Compound	System	Theory	Remark	Result
hydroxylated α-cristobalite SiO₂(101) with 4.9 single silanols per nm²	reaction O-HfCl3* + OH → O-HfCl2(OH)* + Cl (ligand's substitution by a radical; following O-H* + HfCl4 → O-HfCl3* + HCl; the grafted Hf is bonded to one O and one OH of the surface), 1.63 nm² supercell	transition-state theory on r2SCAN+rVV10	not checked against measurements; a lower path may exist; an electron probably moves on adsorption; the products lie above the transition state; the saddle may be that of another motion; the surface has already gained unpaired spins	log₁₀ of the first-order rate constant for reaction from the adsorbed state, in s⁻¹, at 100 °C 3.8; log₁₀ of the first-order rate constant for reaction from the adsorbed state, in s⁻¹, at 200 °C 5.5; log₁₀ of the first-order rate constant for reaction from the adsorbed state, in s⁻¹, at 300 °C 6.6; log₁₀ of the first-order rate constant for reaction from the adsorbed state, in s⁻¹, at 400 °C 7.4
clean Si(001)-2×1	reaction NH3(g) → NH2* + H* (dissociative adsorption) at the two atoms of one dimer (bare Ge and bare Ge), 2.36 nm² cell	transition-state theory on RPBE//r2SCAN+rVV10	r2SCAN+rVV10 missed its lab check on barriers; the adsorbed state is at another site	log₁₀ of the first-order rate constant for reaction from the adsorbed state, in s⁻¹, at 400 °C 1.1; log₁₀ of the first-order rate constant for reaction from the adsorbed state, in s⁻¹, at 600 °C 3.8; log₁₀ of the first-order rate constant for reaction from the adsorbed state, in s⁻¹, at 800 °C 5.5; log₁₀ of the first-order rate constant for reaction from the adsorbed state, in s⁻¹, at 1000 °C 6.6
Si(111) with a single hydrogen atom chemisorbed on each first-layer silicon atom	etch step (*Si)GeHF2 + HF(g) + H2O(g) → *SiH + GeHF3(g) + H2O(g) (HF breaking the last Ge-Si back bond, with H2O as the proton's relay), cell area 1.15 nm²	transition-state theory on HSE06-D3(BJ)//r2SCAN+rVV10	r2SCAN+rVV10 missed its lab check on barriers	base-10 logarithm of the first-order rate constant in s⁻¹ for reaction of the adsorbed reactant at 25 °C -20.0; base-10 logarithm of the first-order rate constant in s⁻¹ for reaction of the adsorbed reactant at 250 °C -6.7; base-10 logarithm of the first-order rate constant in s⁻¹ for reaction of the adsorbed reactant at 600 °C 0.4
β-Si₃N₄(0001) with a mixed termination of 6.0 NH₂ nm⁻² and 6.0 NH nm⁻²	etch step (*N)2SiF2 + HF(g) + MeOH(g) → (*N)SiF3 + *NH + CH3OH(g) (HF breaking the Si-N back bond, with MeOH as the proton's relay; once the site has reacted with 1 HF; the site also has a dative bond to *NH2), cell area 1.50 nm²	transition-state theory on r2SCAN+rVV10	this method missed its lab check on barriers; a lower adsorbed state, with the proton already passed, may exist; a lower path may exist	base-10 logarithm of the first-order rate constant in s⁻¹ for reaction of the adsorbed reactant at 25 °C -7.3; base-10 logarithm of the first-order rate constant in s⁻¹ for reaction of the adsorbed reactant at 250 °C 0.8; base-10 logarithm of the first-order rate constant in s⁻¹ for reaction of the adsorbed reactant at 600 °C 5.1
GaF₃(011̄2) (5-fold-coordinated site)	ligand transfer F* + AlCl(CH3)2 → CH3* + AlFCl(CH3), which hands CH3 to a top Ga atom (originally bonded to 5 F), 2.01 nm² supercell	transition-state theory on ωB97M-V//r2SCAN+rVV10	r2SCAN+rVV10 missed its lab check on barriers; the products lie above the transition state	log10 of the first-order rate constant in s⁻¹ for reaction of the adsorbed reactant at 150 °C 6.9; log10 of the first-order rate constant in s⁻¹ for reaction of the adsorbed reactant at 250 °C 7.8; log10 of the first-order rate constant in s⁻¹ for reaction of the adsorbed reactant at 350 °C 8.3
GaN(0001̄) with adsorbed H	reaction Mg(C5H5)2(g) + H* → MgC5H5* + C5H6(g) (exchange with a surface group; the molecule's C atom bonds to the surface group's H atom, and the rest of the molecule stays on the surface) at a surface N atom, 75% H coverage of the top-layer atoms, lateral cell area 1.05 nm²	transition-state theory on rev-vdW-DF2//r2SCAN+rVV10	not checked against measurements; a lower path may exist	decadic logarithm of the kinetic constant in 1/s for an intermediate crossing the barrier at 700 °C 6.0; decadic logarithm of the kinetic constant in 1/s for an intermediate crossing the barrier at 900 °C 7.1; decadic logarithm of the kinetic constant in 1/s for an intermediate crossing the barrier at 1100 °C 7.9
otherwise H-covered 4H-SiC(112̄0)	reaction CH3* + H* → CH4(g) (recombinative desorption) at two bonded surface atoms (Si-CH3 and C-H), 1.07 nm² supercell	transition-state theory on RPBE//r2SCAN+rVV10	r2SCAN+rVV10 missed its lab check on barriers	log10 k (k in s⁻¹) at 1100 °C 1.9; log10 k (k in s⁻¹) at 1350 °C 3.7; log10 k (k in s⁻¹) at 1600 °C 5.1